Simulation summary

PuH$_{3}$ (plutonium trihydride) (P6$_{3}$/mmc), Pu-site La ($\mathrm{La_{Pu}}$), sublattice concentration 1/6 by PBEsol -> lattice constant a 3.718 Å, lattice constant c 6.614 Å, mean distance from the doped site to its 11 nearest neighbours 2.387 Å, change in volume per atom 3.501 %
NbWMo$_{2}$ (F$\bar{4}$3m) by PBEsol -> bulk modulus 265 GPa